{"formula": "Na2Ga2SSe3", "sg": "C2, no. 5", "xc": "HISS", "lowest optical phonon frequency at Γ (imaginary shown as negative) [cm^-1]": 64.81}
{"formula": "TiNb4", "sg": "C2/m, no. 12", "xc": "HSEsol", "lowest optical phonon frequency at Γ (imaginary shown as negative) [cm^-1]": 78.34}